Calculated properties

Within ωB97M-V//ωB97X-D3(BJ), the reaction PtOBr2(g) + e⁻ → PtBr2⁺(g) + O(g) + 2e⁻ (remark: not checked against measurements; a ground state's spin is unsure) is found to have an Eth (thermochemical, 0 K) of 12.49 eV. Within ωB97M(2)//PBE0-D3(BJ), the gas-phase reaction AsH2(NEtMe) → AsH2(NHMe) + C2H4 (remark: not checked against measurements) is found to have a ΔH^‡(298 K), single step of 273.8 kJ mol⁻¹. Within HSE06 (partly with r2SCAN force constants) + T-matrix and Boltzmann transport, substitutional Zn on the Si site in β-N4Si3 (P6_3/m) (defect charge -2, conc. 1E20 cm-3, w/o free-carrier scattering, directional avg.) (remark: the same calculation in r2SCAN missed its lab check on dopants that give free carriers; the defect's scattering is probably a little low; may not be converged in the phonon mesh; this method makes the pure crystal's conductivity far too high) is found to have a defect contribution to the thermal resistivity at 300 K of 8.0 m K/kW. a Pca2_1 Hf0.5Zr0.5O2 (100) slab in vacuum (7 cation layers) (clean slab, c as the polar axis, Hf layers alternating with Zr layers) was studied in r2SCAN+rVV10 (remark: not checked against measurements), where its mean cation–O bond length for 2-coordinate O on the negatively polarized surface equals 2.02 angstrom, its Bader charge averaged over O atoms bound to 2 cations on the face with negative polarization charge equals -1.27 e, its mean cation–O bond length for 3-coordinate O on the negatively polarized surface equals 2.08 angstrom, its Bader charge averaged over O atoms bound to 3 cations on the face with negative polarization charge equals -1.31 e, its mean cation–O bond length for 4-coordinate O on the negatively polarized surface equals 2.23 angstrom and its Bader charge averaged over O atoms bound to 4 cations on the face with negative polarization charge equals -1.35 e. Within rev-vdW-DF2, one Na atom on free-standing monolayer 1H-TaS2 with one Ta vacancy (at the transition state for passing through) is found to have a normal distance to the central plane of the 2D layer of 1.55 angstrom, a net atomic charge of Na from Bader analysis of 0.81 e, a Na magnetic moment (Hirshfeld) of 0.00 Bohr magnetons, a M_tot of 0 Bohr magnetons, a shortest Na–S distance d_min of 2.49 angstrom and an energy cost of deforming the sheet of 1.00 eV. A Ga atom (bonded to 5 O; 3.15 Å from the defect) at an O vacancy holding one H (charge +1; as H on metal; the missing O was bonded to 3 In and 1 Zn; nearest metals Zn at 2.0 Å, In at 2.0 Å, In at 2.7 Å, In at 3.1 Å and Ga at 3.3 Å) in amorphous InGaZnO4 generated with a cooling rate of 3 K/ps was studied in HSE06 on r2SCAN geometries (remark: such values missed their lab check; a learned potential made the glass), where its ⁷¹Ga quadrupolar coupling constant C_Q equals 16.1 MHz. Within HSE06 ΔSCF, an Al atom (bonded to 6 O at 1.82 to 2.28 Å; 3.7 Å into the amorphous Al2O3 from the interface) in a stack of Al2O3 on (001) silicon (remark: atoms' shifts narrowly missed their lab check; one small model of the interface; the frozen core made Al's shifts 12% off in test molecules) is found to have a ΔEB(Al 2p) referenced to the average line position inside the a-Al2O3 layer of 0.15 eV. the gas-phase dissociative electron attachment e⁻ + CF2BrCF2Br → CF2BrCF2⁻ (as loosely held pieces) + Br (parent molecule: 1,2-dibromotetrafluoroethane) was studied in B2GP-PLYP-D3(BJ)//ωB97X-D3(BJ) (remark: not checked against measurements), where its Eth (thermochemical, 0 K) equals -0.02 eV.